Computed values

Compound  Symmetry  Case  Functional  Remark  Result
Re3As7  Im-3m  r2SCAN structure  r2SCAN  -  ρ₀λ product (constant mean free path approximation) 32.8 ×10⁻¹⁶ Ω m²
Mg2Ni3Si  R-3m  -  HSE06  not checked against measurements; this method has a lower state, which isn't used  ρ₀λ product along a (constant mean free path approximation) 29.0 ×10⁻¹⁶ Ω m²; ρ₀λ product along c (constant mean free path approximation) 8.80 ×10⁻¹⁶ Ω m²; direction-averaged ρ₀λ product (constant mean free path approximation) 16.4 ×10⁻¹⁶ Ω m²
Rh3YSi2  P6/mmm  relaxed using the r2SCAN functional  LAK  -  ρ₀λ product along a (constant mean free path approximation) 39.2 ×10⁻¹⁶ Ω m²; ρ₀λ product along c (constant mean free path approximation) 7.83 ×10⁻¹⁶ Ω m²; ρ0λ from the directionally averaged conductivity in the constant-mean-free-path approximation 16.8 ×10⁻¹⁶ Ω m²
Rh3W  P63/mmc  -  RPBE  not checked against measurements  ρ₀λ product along a (constant mean free path approximation) 11.8 ×10⁻¹⁶ Ω m²; ρ₀λ product along c (constant mean free path approximation) 8.53 ×10⁻¹⁶ Ω m²; direction-averaged ρ₀λ product (constant mean free path approximation) 10.4 ×10⁻¹⁶ Ω m²